Calculated properties

- TiAl3-type Pt₃V: r²SCAN density of electronic states g(E) within roughly 0.2 eV on either side of the Fermi level 0.757 states/eV per atom, ⟨vF⟩ 4.006 10⁵ m/s, spin polarization around the Fermi energy 42.56 %, largest local spin magnetic moment μ_spin 1.326 μB; vs measured: Pt3V (phase not stated): ordered moment 1 μB (for V, 1.7 K, atomically ordered)